{"compound": "lanthanum-doped TiO2 anatase (2 La in place of titanium and 1 vacant oxygen site in 12 formula units)", "system": "most favorable arrangement found, P1 symmetry, no external stress, a ≤ b in the ideal anatase frame", "method": "PBEsol on r²SCAN+rVV10 geometries", "remark": "not checked against measurements; the anatase cell is partly reconstructed", "average BEC of La along a [e]": 4.79, "mean Born effective charge Z*bb of La [e]": 4.48, "mean lanthanum Born dynamical charge along c [e]": 4.56, "average BEC of Ti along a [e]": 5.31, "mean Born effective charge Z*bb of Ti [e]": 5.54, "mean titanium Born dynamical charge along c [e]": 4.97}
{"compound": "perovskite LaYbO3", "system": "stress-free, space group Pnma, pseudocubic axes a ≤ b ≤ c", "method": "PBEsol on r²SCAN+rVV10 geometries", "remark": "not checked against measurements", "average BEC of La along a [e]": 4.30, "mean Born effective charge Z*bb of La [e]": 4.30, "mean lanthanum Born dynamical charge along c [e]": 3.78, "average BEC of Yb along a [e]": 3.88, "mean Born effective charge Z*bb of Yb [e]": 3.88, "mean ytterbium Born dynamical charge along c [e]": 3.82}
{"compound": "perovskite phase of LaGaO3", "system": "Pnma phase, no external stress, a ≤ b ≤ c in pseudocubic notation", "method": "PBEsol on r²SCAN+rVV10 geometries", "remark": "not checked against measurements", "average BEC of La along a [e]": 4.14, "mean Born effective charge Z*bb of La [e]": 4.41, "mean lanthanum Born dynamical charge along c [e]": 4.41, "average BEC of Ga along a [e]": 3.36, "mean Born effective charge Z*bb of Ga [e]": 3.33, "mean gallium Born dynamical charge along c [e]": 3.33}
{"compound": "perovskite phase of LaLuO3", "system": "biaxially strained (001) film, ε = -3%, space group P21/m, pseudo-cubic frame with a ≤ b", "method": "PBEsol on r²SCAN+rVV10 geometries", "remark": "not checked against measurements", "average BEC of La along a [e]": 4.27, "mean Born effective charge Z*bb of La [e]": 3.85, "mean lanthanum Born dynamical charge along c [e]": 4.35, "average BEC of Lu along a [e]": 3.92, "mean Born effective charge Z*bb of Lu [e]": 3.81, "mean lutetium Born dynamical charge along c [e]": 3.81}